Compound	System	Functional	Remark	Quadrupole coupling C_Q of ⁷¹Ga [MHz]
amorphous In-Ga-Zn-O (In:Ga:Zn = 2:1:3)	Ga atom (bonded to 4 O; 3.43 Å from the defect) at interstitial H (charge -1; as H on metal; nearest metals Ga at 1.6 Å, Zn at 1.9 Å, Zn at 3.1 Å, In at 3.2 Å and In at 3.3 Å)	HSE06 on r²SCAN geometries	such values missed their lab check; a learned potential made the glass; usually not the lowest form at this charge; includes a lasting rearrangement of the glass	8.2